First-principles data

[HSE06 hybrid DFT] Ag2Hf5Ta [P-4m2] (remark: doubtful: it includes the strain energy of another functional's geometry): ΔH_mix relative to Ta3Ag (Pm-3n) and Hf3Ag (Pm-3n) = -0.139 meV per atom
[r2SCAN meta-GGA] BeO [Pm-3n], neutral Be vacancy, 48-atom cell, O-rich: defect formation enthalpy ΔHf = 2.75 eV
[SevenNet-l3i5 (machine-learned potential)] AuLaO3 [P21/m]: polycrystalline shear modulus in the Voigt-Reuss-Hill approximation = 29.16 GPa, aggregate Young's modulus Y (VRH) = 79.11 GPa, νH = 0.356, vL (polycrystal) = 4.082 km/s, vt (polycrystal) = 1.929 km/s, Debye temperature derived from elastic moduli = 255.0 K
[DFT-LDA] α-GeSe, Mn at the Ge position (Mn_Ge), 1-in-16 replacement (remark: doubtful: it includes the strain energy of another functional's geometry): substitution energy = 0.92 eV
[GGA-PBEsol] B2Co5Si [Fmmm], neutral B-on-Si antisite defect (B_Si), 32-atom simulation cell, with respect to the elemental phases (remark: doubtful: it relaxed to a cell whose proportions differ from the given one's by over 8%): defect formation enthalpy ΔHf = 0.90 eV
[rev-vdW-DF2] AuCa3Ge2Sn3 [P-62m]: D(E) averaged from about 0.2 eV below to about 0.2 eV above EF = 0.404 states/eV per atom
[GGA-PBEsol] N4TiZr3(100) slab [I4/mmm], 9.0 Å thick layer: surface energy σ = 1.58 J m-2
[DFT-LDA] ZrCoZn4 [Pmma], Cu substituting for Co, 25% Cu: D(E) averaged from about 0.4 eV below to about 0.4 eV above EF = 0.496 states/eV per atom